Simulation summary

CsTiSn$_{2}$Cl$_{8}$ [P-1, triclinic] was studied in HSE, where its sizes of the largest moments within atomic spheres (Ti) equals 0.81 μB.
BaMg$_{2}$Si$_{2}$O$_{7}$ [C2/c, monoclinic] was studied in r2SCAN + SOC, where its valence spin splitting equals 0.00 meV, its valence spin splitting coefficient α equals 0.00 eV Å, its conduction spin splitting equals 0.00 meV and its conduction spin splitting coefficient α equals 0.00 eV Å.
Within r²SCAN, BaB$_{4}$O$_{6}$F$_{2}$ [P2$_{1}$/c, monoclinic] is found to have a mean Bader basin volume (Ba) of 23.8 Å³, a mean Bader basin volume (B) of 1.3 Å³, a mean Bader basin volume (O) of 14.4 Å³ and a mean Bader basin volume (F) of 14.6 Å³.
TiPd6Te [P4/mmm] was studied in r²SCAN, where its states at the Fermi level equals 0.59 per eV per atom.
RbAcTa$_{2}$O$_{7}$ [P4/mmm, tetragonal] was studied in r²SCAN, where its volume equals 15.7 Å³/atom.
AgScS$_{2}$ [C2/m, monoclinic] was studied in r²SCAN, where its gap slope with pressure equals -65.2 meV/GPa, its calculated gap slope with log volume equals 3.34 eV, its calculated least direct gap slope with log volume equals 0.52 eV and its hydrostatic bulk modulus equals 51.3 GPa.
Within r2SCAN+rVV10, CuMn$_{2}$InSe$_{4}$ [I-42m, tetragonal] is found to have a hole mass (in the ab plane) of 2.5 m_e and a hole mass (along c) of 3.0 m_e.
Ti$_{5}$CoPd$_{4}$ [Pmm2, orthorhombic] was studied in r²SCAN, where its states at the Fermi level per eV per atom of its element (Ti 3d) equals 1.24, its states at the Fermi level per eV per atom of its element (Co 3d) equals 0.38 and its states at the Fermi level per eV per atom of its element (Pd 4d) equals 0.27.
Within r²SCAN, CaMgZn$_{11}$ [C2/m, monoclinic] is found to have a field gradient Vzz (Ca) of 0.67 ×10²¹ V/m², a field gradient's asymmetry (Ca) of 0.34, a quadrupole coupling size (Ca) of 0.661 MHz, a highest NQR line (Ca) of 0.140 MHz, a field gradient Vzz (Mg) of -0.58 ×10²¹ V/m² and a field gradient's asymmetry (Mg) of 0.58.
Y$_{2}$CBi [R-3m, rhombohedral] was studied in r²SCAN, where its states at the Fermi level per eV per atom of its element (Y 4d) equals 0.37, its states at the Fermi level per eV per atom of its element (C 2p) equals 0.015, its states at the Fermi level per eV per atom of its element (Bi 6s) equals 0.009 and its states at the Fermi level per eV per atom of its element (Bi 6p) equals 0.32.
Within r²SCAN, rhombohedral Li$_{3}$In$_{2}$(PO$_{4}$)$_{3}$ is found to have a calculated least direct gap of 4.78 eV.
Within r²SCAN, Ba$_{3}$AgAu$_{3}$ [Imm2, orthorhombic] is found to have an interband ε2 (3 eV) of 5.1 and an interband ε2 (5 eV) of 4.6.